Computed values

Calculations on gallium grain-boundary diffusion along the CSL Σ5 (210)[001] symmetric tilt boundary in face-centred cubic copper with r2SCAN (remark: this method missed its lab check) yield an Ea along [001], with any defect formation energy included of 0.84 eV and an Ea along [1-20], with any defect formation energy included of 0.86 eV.
With r2SCAN, we obtain for Nb diffusion in bulk bcc Mo (remark: this method missed its lab check) an activation enthalpy of diffusion, including any defect formation enthalpy of 4.44 eV.
Calculations on diffusion of Zn through the fcc Rh lattice with RPBE (remark: the same calculation in r2SCAN missed its lab check) yield an activation enthalpy of diffusion, including any defect formation enthalpy of 3.24 eV.
Calculations on Pd diffusion along the Σ7 (21-30)[0001] symmetric tilt grain boundary in hcp Ru with RPBE (remark: the same calculation in r2SCAN missed its lab check) yield an Ea along [0001], with any defect formation energy included of 2.96 eV and an Ea along [4-510], with any defect formation energy included of 3.65 eV.
With r2SCAN, we obtain for boron diffusion along the coincidence-site-lattice interface between copper (111) and titanium-terminated TiN(111) (domain-matched at 4:3 surface unit cells, 30° twist, TiN carrying strains of -2.4% and -2.4%) (remark: this method missed its lab check; an idealized interface) an Ea along [-101], with any defect formation energy included of 0.82 eV, an Ea along [1-21], with any defect formation energy included of 0.82 eV, a change in diffusion activation energy from bulk to boundary (direction of lowest activation energy) of -0.14 eV and a segregation-corrected activation energy difference, Qgb + E_seg − Q_bulk (easiest direction) of -1.51 eV.